Simulation summary

Task: estimate the DFT (r2SCAN) result for an O atom (of a hydroxyl; neighbours Ga at 2.09 Å (which has 5 O), Ga at 2.10 Å (5 O), Zn at 2.15 Å (4 O); H at 0.968 Å; 0.97 Å from the defect) at interstitial H (charge +1; as a hydroxyl; nearest metals Ga at 2.4 Å, Ga at 2.5 Å, Ga at 2.5 Å, Ga at 2.6 Å and Zn at 2.8 Å) in low-density non-crystalline InGaZnO₄ (mass density 5.24 g/cm³) (remark: such values missed their lab check; a learned potential made the glass).
Answer: ¹⁷O quadrupole coupling constant (C_Q) -5.98 MHz and η (EFG) 0.66

Task: estimate the one-shot HSE06 on r²SCAN+rVV10 orbitals and geometries result for a freestanding (111)-oriented monoclinic Hf₀.₅Zr₀.₅O₂ (P21/c) thin film with a thickness of 5 cation layers (interleaved Hf and Zr planes, top and bottom surfaces each with 1 H₂O adsorbed per 49 Å² cell) (remark: not checked against measurements; sensitive to the arrangement of H).
Answer: IP − IP_bare (each from the bulk valence band edge and averaged over both faces) -0.19 eV